Computed values

BaTb2PdO5 (P4/mbm), (101) surface, 4.3 Å film / PBEsol / average distance from each atom to its closest neighbor 2.153 Å / distance between the top and bottom atomic planes of the slab 3.108 Å / shortest interatomic distance 2.000 Å
NiCuAl2(110) surface (P4/mmm), 6.1 Å thick layer / r2SCAN / average distance from each atom to its closest neighbor 2.468 Å / distance between the top and bottom atomic planes of the slab 4.245 Å / shortest interatomic distance 2.389 Å
Ru5Rh(010) surface (Cm), 6.7 Å thick layer / r2SCAN / average distance from each atom to its closest neighbor 2.551 Å / distance between the top and bottom atomic planes of the slab 5.213 Å / shortest interatomic distance 2.502 Å
Nb2Sn3S7Se3 (Cm), ultrathin sheet, thickness 1 layer / r2SCAN+D3(BJ) / average distance from each atom to its closest neighbor 2.518 Å / geometric thickness (center to center of the outermost atoms) 3.572 Å / unit-cell parameter a 3.606 Å / b 32.78 Å
NbW8(100) surface (I4/mmm), 14.3 Å thick layer / r2SCAN / average distance from each atom to its closest neighbor 2.686 Å / distance between the top and bottom atomic planes of the slab 12.68 Å / shortest interatomic distance 2.533 Å
BeZnS2, (010)-cut slab, ~7 Å slab cut parallel to {110} of the cubic parent structure, with Te occupying the outermost S sites / PBEsol / average distance from each atom to its closest neighbor 2.160 Å / geometric thickness (center to center of the outermost atoms) 6.905 Å / first-neighbor distance from a substitutional site to the film's host atoms 2.312 Å
Ca4Pt2Pd(10-11) surface (R-3m), 8.3 Å thick layer / r2SCAN / average distance from each atom to its closest neighbor 2.839 Å / distance between the top and bottom atomic planes of the slab 7.364 Å / shortest interatomic distance 2.744 Å
Zn2PAt(110) surface (I-42d), 6.3 Å thick layer / HSE06 / average distance from each atom to its closest neighbor 2.377 Å / distance between the top and bottom atomic planes of the slab 5.160 Å / shortest interatomic distance 2.245 Å
MoPtNi2(100) surface (I-4m2), 5.4 Å thick layer / r2SCAN / average distance from each atom to its closest neighbor 2.521 Å / distance between the top and bottom atomic planes of the slab 3.570 Å / shortest interatomic distance 2.501 Å
MgCu5, (110)-cut slab, ~10 Å slab cut parallel to {311} of the cubic parent structure, with Au occupying the outermost Cu sites / PBEsol / average distance from each atom to its closest neighbor 2.502 Å / geometric thickness (center to center of the outermost atoms) 9.485 Å / first-neighbor distance from a substitutional site to the film's host atoms 2.542 Å
IrB(010) surface (Pnma), 7.6 Å thick layer / PBEsol / average distance from each atom to its closest neighbor 2.062 Å / distance between the top and bottom atomic planes of the slab 5.650 Å / shortest interatomic distance 2.036 Å
LaAuCu2 (R3m), (11-20) surface, 4.3 Å film / r2SCAN / average distance from each atom to its closest neighbor 2.600 Å / distance between the top and bottom atomic planes of the slab 2.310 Å / shortest interatomic distance 2.416 Å
NiBi2(110) surface (Pa-3), 4.6 Å thick layer / r2SCAN / average distance from each atom to its closest neighbor 2.673 Å / distance between the top and bottom atomic planes of the slab 3.315 Å / shortest interatomic distance 2.652 Å
IrCo5 (P-62m), (10-10) surface, 11.3 Å film / PBEsol / average distance from each atom to its closest neighbor 2.428 Å / distance between the top and bottom atomic planes of the slab 9.882 Å / shortest interatomic distance 2.339 Å
Sc2InSe(11-20) surface (R-3m), 7.3 Å thick layer / r2SCAN / average distance from each atom to its closest neighbor 2.723 Å / distance between the top and bottom atomic planes of the slab 6.182 Å / shortest interatomic distance 2.621 Å
La2Hf2O5Se2 (I4/mmm), (101) surface, 4.0 Å film / HSE06 / average distance from each atom to its closest neighbor 2.244 Å / distance between the top and bottom atomic planes of the slab 2.818 Å / shortest interatomic distance 1.913 Å
La6In2Sb, (10-10) film, about 8 Å thick (on the ordered crystal's own axes), with Zn for the outermost In / PBEsol / average distance from each atom to its closest neighbor 3.127 Å / geometric thickness (center to center of the outermost atoms) 5.311 Å / first-neighbor distance from a substitutional site to the film's host atoms 2.968 Å
TiBr2 (C2/m), ultrathin sheet, thickness of 4 layers / r2SCAN+D3(BJ) / average distance from each atom to its closest neighbor 2.589 Å / geometric thickness (center to center of the outermost atoms) 23.91 Å / average spacing between neighboring layers 6.709 Å
MgHg2Se3(100) surface (Imm2), 10.8 Å thick layer / HSE06 / average distance from each atom to its closest neighbor 2.578 Å / distance between the top and bottom atomic planes of the slab 9.083 Å / shortest interatomic distance 2.513 Å
PtCu2 (I41/amd), (110) surface, 7.8 Å film / r2SCAN / average distance from each atom to its closest neighbor 2.513 Å / distance between the top and bottom atomic planes of the slab 6.367 Å / shortest interatomic distance 2.437 Å
AuAsTe(001) surface (Pnma), 8.6 Å thick layer / PBEsol / average distance from each atom to its closest neighbor 2.508 Å / distance between the top and bottom atomic planes of the slab 8.030 Å / shortest interatomic distance 2.412 Å
FeSb2(010) surface (Pnnm), 6.4 Å thick layer / PBEsol / average distance from each atom to its closest neighbor 2.519 Å / distance between the top and bottom atomic planes of the slab 5.292 Å / shortest interatomic distance 2.509 Å
Pt2AuZn7(11-20) surface (P3m1), 6.4 Å thick layer / r2SCAN / average distance from each atom to its closest neighbor 2.533 Å / distance between the top and bottom atomic planes of the slab 4.937 Å / shortest interatomic distance 2.479 Å
WReS4 (Cm), ultrathin sheet, thickness of 2 layers / r2SCAN+D3(BJ) / average distance from each atom to its closest neighbor 2.386 Å / geometric thickness (center to center of the outermost atoms) 9.399 Å / average spacing between neighboring layers 6.171 Å